DFT results

W₂Ru₂CN [Imm2] by optB88-vdW -> calculated band gap 0.00 eV